When PdPt₆Cu [#225] is calculated with r²SCAN, the colour CIELAB (L*) is 90, the colour CIELAB (a*) is 0.00, the colour CIELAB (b*) is 4 and the colour CIELAB (C*) is 4.
When Ba₄GaGe₃ [#25] is calculated with r²SCAN, the log moment slope with log volume is -0.42 and the hydrostatic bulk modulus is 30.1 GPa.
We ran r²SCAN on Sr₂Pd₄Zn₃Sn [#115] and found that its field gradient Vzz (Sr) is 1.09 ×10²¹ V/m², its field gradient's asymmetry (Sr) is 0.96, its quadrupole coupling size (Sr) is 8.01 MHz, its highest NQR line (Sr) is 1.23 MHz, its field gradient Vzz (Sn) is -7.41 ×10²¹ V/m² and its field gradient's asymmetry (Sn) is 0.00.
We ran r²SCAN on quaternary Heusler MnFeCoSi and found that its colour CIELAB (L*) is 73, its colour CIELAB (a*) is 4, its colour CIELAB (b*) is -8 and its colour CIELAB (C*) is 9.
When CuC₄N₁₀H₁₀Br₂ [#2] is calculated with r2SCAN+rVV10, the elastic constant (C44) is 12.8 GPa, the elastic constant (C55) is 17.0 GPa, the elastic constant (C66) is 12.3 GPa, the elastic constant (C14) is -1.0 GPa, the elastic constant (C15) is -3.1 GPa and the elastic constant (C16) is -6.1 GPa.
When TlMnTiS₃ [#63] is calculated with r²SCAN, the mean Bader basin volume (Tl) is 27.9 Å³, the mean Bader basin volume (Mn) is 11.8 Å³, the mean Bader basin volume (Ti) is 9.8 Å³ and the mean Bader basin volume (S) is 25.5 Å³.
When Ca₄RhAu₂ [#166] is calculated with r²SCAN, the unscreened plasma energy of free electrons is 3.20 eV, the least unscreened plasma energy over polarisations is 3.09 eV, the lowest plasmon is 7.86 eV, the plasmonic quality −ε1/ε2 at 633 nm is 0.51, the sunlight absorbed by an opaque piece is 35 % and the daylight through a 10 nm film is 35 %.
When Sc5AsSe4 [Immm] is calculated with r²SCAN, the unscreened plasma energy of free electrons is 5.21 eV, the least unscreened plasma energy over polarisations is 5.06 eV, the lowest plasmon is 18.39 eV, the plasmonic quality −ε1/ε2 at 633 nm is 0.21, the sunlight absorbed by an opaque piece is 47 % and the daylight through a 10 nm film is 78 %.
When PdGaSb [#131] is calculated with r²SCAN, the states at the Fermi level per eV per atom of its element (Pd 4d) is 0.22, the states at the Fermi level per eV per atom of its element (Ga 4s) is 0.14, the states at the Fermi level per eV per atom of its element (Ga 4p) is 0.28, the states at the Fermi level per eV per atom of its element (Sb 5s) is 0.085 and the states at the Fermi level per eV per atom of its element (Sb 5p) is 0.32.
We ran r²SCAN on ScZrAg₂ [#99] and found that its unscreened plasma energy of free electrons is 3.52 eV, its least unscreened plasma energy over polarisations is 3.35 eV, its lowest plasmon is 11.21 eV, its plasmonic quality −ε1/ε2 at 633 nm is 0.01, its sunlight absorbed by an opaque piece is 42 % and its daylight through a 10 nm film is 19 %.
When Ag₂AlCr₂S₆ [#12] is calculated with HSE06, the computed band gap is 0.32 eV.
When Ni2(SO4)3 [R-3] is calculated with r2SCAN+U, the hole mass (in the ab plane) is 9.4 m_e and the hole mass (along c) is 5.7 m_e.
When Sr₂RhO₃ [#71] is calculated with HSE06, the sizes of the largest moments within atomic spheres (Rh) is 0.54 μB and the sizes of the largest moments within atomic spheres (O) is 0.24 μB.
We ran r2SCAN shifted to the HSE06 gap + SOC on Ag₂PbSnCl₆ [#146] and found that its refractive index at 589 nm (across c) is 2.16 and its refractive index at 589 nm (along c) is 2.08.
We ran r²SCAN on Ba₈PdPt₂In [#10] and found that its wavelength (dip in reflectance) is 430 nm and its reflectance (dip in reflectance) is 20 %.
We ran r²SCAN on V₃Ru₅ [#55] and found that its unscreened plasma energy of free electrons is 3.43 eV, its least unscreened plasma energy over polarisations is 3.07 eV, its lowest plasmon is 10.98 eV, its sunlight absorbed by an opaque piece is 34 %, its daylight through a 10 nm film is 6 % and its width of hyperbolic range is 0.00 eV.
When Mn2CuGe [P4/mmm] is calculated with r²SCAN (remark: metallic, and in good metals electrons carry most of the heat), the bulk over shear modulus is 1.62, the longitudinal sound speed is 4.98 km/s, the transverse sound speed is 2.89 km/s, the mean sound speed is 3.21 km/s, the Debye temperature is 400 K and the minimum lattice thermal conductivity is 1.0 W/(m K).
When Hf₃Zr₃NiSn₂ [#189] is calculated with r²SCAN, the resistivity times mean free path along worst axis is 44.4 ×10⁻¹⁶ Ω m².
When Ru2Zn2P [P4/mbm] is calculated with r²SCAN, the colour CIELAB (L*) is 73, the colour CIELAB (a*) is 6, the colour CIELAB (b*) is -2 and the colour CIELAB (C*) is 6.
When La2AgS4 [P21/c] is calculated with r²SCAN, the formation energy is -1.84 eV/atom.
When Hf₆NS [#148] is calculated with r²SCAN, the bulk modulus is 138 GPa.
When Pd₃Cu₂Si [#65] is calculated with r²SCAN, the field gradient Vzz (Si) is 1.49 ×10²¹ V/m² and the field gradient's asymmetry (Si) is 0.87.
We ran r²SCAN on CaHfIr [#129] and found that its formation energy is -0.68 eV/atom.
We ran r2SCAN+rVV10 on CdGa₄Bi₄S [#160] and found that its sunlight absorbed by an opaque piece is 57 %, its daylight through a 10 nm film is 36 %, its width of hyperbolic range is 0.00 eV and its mean interband ε2 from 800 to 2500 nm is 10.
When KLiN2H4S2O6 [P21] is calculated with r²SCAN, the bulk modulus is 25 GPa.
When PbYCuSe₂S [#63] is calculated with r²SCAN, the electron mass (along a) is 0.41 m_e, the electron mass (along b) is 0.68 m_e and the electron mass (along c) is 2.9 m_e.
We ran r²SCAN on La11Cu4Si6 [C2/m] and found that its net magnetic moment is 0.03 μB/atom.
When Mg3HfPt12 [P4/mmm] is calculated with r²SCAN, the mean Bader charge (Mg) is 1.66 e, the mean Bader charge (Hf) is 2.00 e and the mean Bader charge (Pt) is -0.58 e.
We ran r2SCAN+rVV10 on K₄La₃YTe₈ [#166] and found that its electrons per atom (filled shells, K 3p) is 6.0, its band centre from the valence band top (filled shells, K 3p) is -13.44 eV, its electrons per atom (filled shells, La 5d) is 1.8, its electrons per atom (filled shells, La 4f) is 0.2, its band centre from the valence band top (filled shells, La 4f) is -0.76 eV and its electrons per atom (filled shells, Y 4d) is 1.8.
When Ni₂CuIn [#59] is calculated with r²SCAN, the permittivity at 633 nm (ε1) is -5.7 and the permittivity at 633 nm (ε2) is 17.
When La₂ZnGa [#225] is calculated with r²SCAN, the nearest neighbours (La–Ga) is 3.26 Å and the nearest neighbours (La–Zn) is 3.26 Å.
We ran r2SCAN+rVV10 on SrAg₂PbCl₆ [#148] and found that its mean Bader charge (Ag) is 0.60 e, its mean Bader charge (Sr) is 1.63 e, its mean Bader charge (Pb) is 1.35 e and its mean Bader charge (Cl) is -0.70 e.